Formula	Symmetry	Case	Method	Remark	Result
Au₂O₇Se₂	Pba2, #32	gold-site vacancy (V_{Au}), at the chemical potentials of the host's decomposition phases	r²SCAN+rVV10 with HSE06 band edges	further charges may be stable	midgap formation energy 3.18 eV
ZrMgO₃	R3c, #161	(11-20) slab, O-terminated, with 2 O beneath	DFT (r2SCAN)	-	O surface-atom displacement along the outward normal, referenced to the slab center -0.10 angstrom
Ca2SeS	R-3m	(10-14) surface, ending in Ca2SeS over Ca2SeS	DFT (r2SCAN)	-	azimuthally averaged tensile surface stress 1.1 N/m
PdO2	P42/mnm	(001) surface, ending in PdO2 over PdO2	DFT (r2SCAN)	-	E_surf 1.91 J m-2